Simulation summary

With SevenNet-l3i5 (machine-learned potential), we obtain for HfNb2Ni6Ga3 in Immm (remark: doubtful: the cell and its end members may not have kept one structure) an enthalpy of mixing ΔH_mix from the Fm-3m end members NbNi2Ga and HfNi2Ga of -5.685 meV/atom.